| compound | space group | functional | E_f [eV/atom] |
|---|---|---|---|
| Zn3InAlN4 | Pc | DFT (r2SCAN) | -0.37 |
| YFe2B2 | I4/mmm | DFT (r2SCAN) | -0.34 |
| NiAl3SiN5 | P-42m | DFT (r2SCAN) | -1.23 |
| Sc4CS3 | C2/c | DFT (r2SCAN) | -1.87 |
| Sc2FePt | Fm-3m | DFT (r2SCAN) | -0.64 |
| NiZrN2 | Cmcm | DFT (r2SCAN) | -0.94 |
| LaYNiS5 | P21/c | r2SCAN+rVV10 | -1.60 |
| Cu2Hg2SnO5 | C2/c | r2SCAN+rVV10 | -0.80 |